Ti₆PtTe (Pm3̄, #200) was studied in PBEsol with the coupling to phonons, where its Sommerfeld coefficient equals 16.19 mJ/(mol K²).

Within r²SCAN+rVV10, YAgS₂ (I4₁md, #109) is found to have a mean atomic volume of 22 Å³ per atom.

Within r²SCAN+rVV10, PbRu(CN)4 (P21) is found to have a net magnetization of 0.0 μ_B/atom.

BaCo2Ge2O7 (Pnma) was studied in r2SCAN meta-GGA, where its mean atomic volume equals 14 Å³ per atom.

LiCrS₂ (I4₁/amd, #141) was studied in r²SCANh, where its Eg (r2SCANh) equals 1.53 eV and its ΔEg (smallest vertical gap minus band gap, r²SCANh) equals 0.00 eV.

KI₃Cl₂ (P2/c, #13) was studied in r²SCAN+rVV10 (remark: without LO-TO splitting), where its top zone-centre optical mode equals 253 1/cm.

Sm3GaN (Pm-3m) was studied in r2SCAN meta-GGA, where its mean atomic volume equals 23 Å³ per atom.

Within r²SCAN+rVV10, LiSbTe₂ (R3̄m, #166) (gap: HSE06, wavelength: 589, thickness: 500) is found to have a calculated EP at the smallest direct gap of 0.83 eV.

BiSeBr (Pnma, #62) was studied in r²SCAN+rVV10, where its calculated EP at the smallest direct gap equals 0.61 eV and its calculated blueshift of the optical absorption onset from the electronic band gap equals 0.40 eV.

Within r2SCAN meta-GGA, SrBi₂Po₄ (R3̄m, #166) is found to have a net magnetization of 0.0 μ_B/atom.

Within r2SCAN meta-GGA, NbOBrCl (C2/c, #15) is found to have a net magnetization of 0.0 μ_B/atom.

Within HSE06 hybrid DFT, cubic GeTe is found to have a calculated band gap of 0.4 eV. Experiment gives GeTe (R3m) an optical gap of 0.8 eV (crystalline, approximate absorption edge, probably Burstein-shifted above the true gap).

Within r2SCAN meta-GGA, LiCuO (I4/mmm, #139) is found to have a net magnetization of 0.0 μ_B/atom.

Within r²SCAN+rVV10, α-NaOH is found to have a density of 2.17 g cm⁻³, an energy above the convex hull of competing phases of 12 meV per atom and an energy of cohesion of 3.56 eV per atom. Experimentally, it has a density of 2.03 g/cm³ and a cohesive energy of 999.75 kJ/mol (298 K).

Within r2SCAN meta-GGA, Nd₃NbO₇ (Cmc2₁, #36) is found to have a density of 6.63 g cm⁻³ and an energy above the convex hull of competing phases of -17 meV per atom.

Within DFT-LDA, SrRhSb (P6̄m2, #187) is found to have a heat of formation of -0.7 eV per atom.

Ta₂SiTe₂ (P3̄m1, #164) was studied in the learned potential PET-MAD, at its own relaxed structure and not DFT's, where its MLIP-relaxed volume equals 24.09 Å³ per atom, its formation energy ΔEf with structures relaxed and evaluated by a machine-learned interatomic potential equals -0.352 eV per atom and its energy relative to competing phases from a machine-learning potential at its own optimized geometries equals 200 meV per atom.

Within r2SCAN meta-GGA, AcNi₂As₂ (I4/mmm, #139) is found to have a mean interband contribution to Im ε between 800 and 2500 nm of 27.7, an average C_abs/V of a small sphere in water (λ = 700–1350 nm) of 7.9 μm² per μm³ and an average C_abs/V of a small sphere in water (λ = 400–700 nm) of 21.3 μm² per μm³.

Tl2TeCl6 (Fm-3m) was studied in r²SCAN+rVV10, where its density equals 4.97 g cm⁻³, its energy above the convex hull of competing phases equals -45 meV per atom and its energy of cohesion equals 2.71 eV per atom.

ZnGa₂Se₄ (Pmm2, #25) was studied in r2SCAN meta-GGA, where its heat of formation equals -0.7 eV per atom.

Within HSE06 hybrid DFT, TlAlMo₂O₈ (P3̄m1, #164) is found to have a calculated band gap of 5.2 eV.

NaTmTl4Pb2 (I4/mmm) was studied in r2SCAN meta-GGA, where its heat of formation equals -0.2 eV per atom.

LuBi₂O₄Br (P4/mmm, #123) was studied in r²SCAN, of the electrons alone, where its birefringence equals 0.143 and its refraction index equals 2.335.

CsSnSb (Pnma, #62) was studied in r²SCAN+rVV10, where its mean atomic volume equals 44 Å³ per atom.